Calculated properties

When tantalum pentoxide (Pmm2) is calculated with PBE, the average electron effective mass is 0.57 m_e.
When 4H-tin disulfide (P6_3mc) is calculated with optB86b-vdW, the average electron effective mass is 0.39 m_e.
We ran PBE on PbB2SnO6 (R-3) and found that its average electron effective mass is 0.51 m_e.
We ran PBEsol on a 2D form of CdBiSbTe4 (using the MnBiSbTe4 cell parameters) and found that its average electron effective mass is 0.20 m_e.